Computed values

LAK run on cubic BaTiO3 (Pm-3m) finished: calculated band gap = 2.25 eV [observed: band gap 3.41 eV (thermal gap from high-temperature equilibrium conductivity (above 600 C), conductivity minimum vs PO2)]
GGA-PBE run on SnPbMg2Li4 (R-3m), under uniaxial strain of -1.5% in the [0001] direction finished: calculated band gap = 0.00 eV